Computed values

With HSE06, we obtain for NaW3Se3 (P63/m) a theoretical band gap of 0.00 eV.
With r2SCAN, we obtain for Gd2Mn2O7 (Ima2) a formation energy of -2.82 eV/atom.
Calculations on CsHf4Nb4Si8Sb4Te4 (Cmmm) with r2SCAN+rVV10 yield a density of 7.25 g/cm³, an energy above competing phases of 24 meV/atom, a cohesive energy of 5.26 eV/atom and a states at Fermi level of 0.20 per eV per atom.
Calculations on Ta6Ir2Pt5Sn7 (C2) with r2SCAN yield a formation energy of -0.57 eV/atom.
Calculations on Nd2Ge2O7 (Fd-3m) with r2SCAN yield a formation energy of -2.70 eV/atom.
Calculations on Li4MgZn11In20Te8Se36 (C2) with HSE06 yield a theoretical least direct gap of 1.75 eV.
Calculations on ordered In0.5Al0.5Sb (Pna2_1) with r2SCAN+rVV10 yield a net magnetic moment of 0.00 μB/atom.
Calculations on Cu2HfI6 (2-1-15) (P-3) with r2SCAN+rVV10 (remark: perhaps lowered by a distortion) yield a surface energy of 0.14 J/m2.
Calculations on Bi2Te2S (R-3m) with HSE06+D3 yield a net magnetic moment of 0.00 μB/atom.
With r2SCAN, we obtain for YScC (R3) a volume of 20.6 Å³/atom.
Calculations on CaIrAs (Pnma) with r2SCAN yield a net magnetic moment of 0.00 μB/atom.
Calculations on MgNi5Ge3 (P6_3/mcm) with r2SCAN yield a density of 7.98 g/cm³, a cohesive energy of 4.24 eV/atom and a states at Fermi level of 0.541 per eV per atom.